Calculated properties

Compound  Symmetry  Case  Theory  Electron affinity [eV]
SrHfO3  Pnma  (001) surface, 8.6 Å film  DFT-PBE  2.10